First-principles data

With B3LYP-D4/C-PCM with 12 explicit outer waters, we obtain for the uncharged aqueous species [Ca(H<sub>2</sub>SiO<sub>4</sub>)(H<sub>2</sub>O)<sub>6</sub>] (capped octahedral, singlet, ligand bound by 1 O, protonated at O ×2; ligand, in any protonation state: silicate) a ⟨r(Ca–O_lig)⟩ of 2.316 Å, a mean Ca–O(aqua) distance of 2.480 Å, a number of hydrogen bonds donated to outer-sphere water molecules of 11 and a no. of H-bonds accepted from outer H₂O of 8.